1. diamond(111), with one H on each top C atom, after replacing 4.6 H per nm² by F, 0.88 nm² cell: r2SCAN+rVV10 no. of broken back bonds (whole cell) 0
2. Br adsorbed on clean Rh(100), coverage 0.9 nm⁻², surface area of 1.15 nm² per cell: r2SCAN+rVV10 (remark: its electronic state is in doubt) no. of broken back bonds (whole cell) 0
3. Br/GaAs(110) with 3.0 Br atoms nm⁻² adsorbed on the originally clean surface, surface area of 1.35 nm² per cell: r2SCAN+rVV10 (remark: a rebuilt layer, which a real surface needn't reach) no. of broken back bonds (whole cell) 4